{"formula": "Ru(EtCp)2 adsorbed on bare NiAl(110)", "case": "coverage 1.08 per nm², intact", "xc": "r²SCAN+rVV10", "closest-contact distance between adsorbate H and surface Ni atoms not bonded to each other [Å]": 2.58, "largest-magnitude change in Ru-C bond length on adsorption (signed) [Å]": 0.022}
{"formula": "CH4 adsorbed on bare NiSi(010), in the setting Pnma, whose b is the shortest axis", "case": "coverage 0.89 per nm², intact", "xc": "r²SCAN+rVV10", "remark": "the thin slab distorts; the surface is metastable, as it has a lower form", "closest-contact distance between adsorbate H and surface Ni atoms not bonded to each other [Å]": 2.31, "largest-magnitude change in C-H bond length on adsorption (signed) [Å]": 0.009}